ordered In$_{0.25}$Ga$_{0.75}$P$_{0.75}$As$_{0.25}$ in P3m1; PET-OMat-S (machine-learned potential); formation enthalpy -0.32 eV/atom